- Ca36SnN12Te17 (C2): r²SCAN maximum atomic magnetic moment μ_max 0.66 μ_B, net magnetization 0.00 T, energy by which FM order is favored over the best competing order -3 meV per magnetic atom
- In₄S₆Se₂Sn (Pmma): r2SCAN+rVV10 magnetic moment 0.00 μB/atom
- In₂SSe₂ (I4₁md): HSE06 with spin-orbit coupling where it matters, averaged at 300 K, over all directions average hole effective mass (HSE06) 0.79 m₀
- intermetallic Mn₃Fe(110) surface (Pmmm): r²SCAN WF 4.53 eV
- MgV2Si4O10(OH)F (P1), neutral Si vacancy: r2SCAN+U net moment change per monovacancy (ΔM_vac) 2 μ_B
- ScHfN (scandium hafnium nitride) (Cmmm), dilute O solute: r²SCAN enthalpy of solution of O substituting for N -6.46 eV, enthalpy of solution of O substituting for N at the solubility limit 0.55 eV, O_N defect relaxation volume ΔV_rel -0.7 Å3
- Nb2B3 (Cmcm): r²SCAN B0 288 GPa
- Th₇Co₄Si₉ (thorium cobalt silicide) (P6̄): r²SCAN G 62 GPa, elastic modulus (E) 155 GPa
- Pd₃PtB₂ (palladium platinum boride) (P2₁): r²SCAN B0 196 GPa
- Ba2MoO3F4 (Cc): TASK calculated TASK lowest direct band gap minus fundamental band gap 0.00 eV
- MgSi₄Sn₅Te₁₂ (P312), Hᵢ: r2SCAN+rVV10, against HSE06's band edges formation energy of H_i⁺ at the VBM 1.78 eV
- Zr3Co39Ga38 (P4/m): r²SCAN (remark: the magnetic order is undecided) maximum atomic magnetic moment μ_max 0.89 μ_B, net magnetization 0.07 T, modulus of the electron spin polarization P(EF) 19 %, energy by which FM order is favored over the best competing order -25 meV per magnetic atom
- Ag₃₁AuO₃₂S₈Te₈ (R3): r2SCANh magnetic moment 0.00 μB/atom
- CeNi2Zn3 (P6/mmm): r²SCAN mass per unit volume 8.05 g/cm^3, energy above the lowest-energy combination of other phases -12 meV atom⁻¹, E_coh 3.31 eV/atom, electronic DOS g(EF) 0.83 per eV per atom
- Ni₃B (trinickel boride) (Pnma), slab: large: r²SCAN r2SCAN-calculated nitrogen adsorption energy ΔE_N -0.46 eV, nitrogen adsorption energy minus oxygen adsorption energy with the r2SCAN meta-GGA functional -0.03 eV
- RbTaNb₁₂O₃₃ (rubidium tantalum niobium oxide) (Pmmm): r²SCAN weighted surface energy of the Wulff shape 0.35 J/m2, proportion of the equilibrium particle surface occupied by the dominant facet type 70 %, Wulff shape flatness 4.75, elongation of the equilibrium crystal shape 1.6, equilibrium crystal shape (ECS) sphericity Ψ 0.56, E_f of a 5 nm nanoparticle -2.802 eV/atom
- Zr3Ge2AsSeS2 (P-4m2): r²SCAN mass per unit volume 6.34 g/cm^3, energy above the lowest-energy combination of other phases 38 meV atom⁻¹, E_coh 5.27 eV/atom, electronic DOS g(EF) 0.25 per eV per atom
- B₁₂Nb₁₁OW (Pm), nonmagnetic calculation: r²SCAN formation energy per atom -0.78 eV/atom
- KCo₄Si₈ (potassium cobalt silicide) (P3̄m1): r²SCAN formation energy per atom -0.30 eV/atom
- Eu₂O₁₁Te₄ (C2/c): r²SCAN (remark: the magnetic order is undecided) magnetic moment 0.71 μB/atom
- CaTa₈C₈ (calcium tantalum carbide) (Cmmm): r²SCAN B0 158 GPa
- Ag₄Cd₈In₄Se₁₅Te (Pm): HSEsol formation energy per atom -0.61 eV/atom
- CaHfO₃ (calcium hafnate) (P4₂mc): r²SCAN mass per unit volume 6.89 g/cm^3, energy above the lowest-energy combination of other phases 26 meV atom⁻¹, E_coh 7.02 eV/atom
- BiCuO₂SSn (P4/nmm): rev-vdW-DF2 magnetic moment 0.00 μB/atom
- MgZnTe2 (I-42d): r²SCAN formation energy per atom -0.80 eV/atom
- As₇Cs₄Ni₃Ta₂Zn₂ (P4̄m2): r2SCAN+rVV10 mean atomic volume 25.9 Å3/atom
- Mo₁₂O₄₇TeZr₆ (Cm): r2SCAN+rVV10 mass per unit volume 4.05 g/cm^3, E_coh 6.17 eV/atom
- La₈O₃₂PtTa₆U (P1): r2SCANh magnetic moment 0.00 μB/atom
- BeGa2SiN4 (Pc): r²SCAN calculated bandgap energy 4.19 eV
- ordered Ga₀.₂₅Al₀.₇₅Sb (Pmn2₁): r2SCAN+rVV10 formation energy per atom -0.21 eV/atom
- HfZrIr2Sb2 (P-4m2), (100) surface: r²SCAN (remark: may be polar) γ_surf 1.78 J/m2
- BiO₆RhTe (P3̄1c): r²SCAN mean atomic volume 13.1 Å3/atom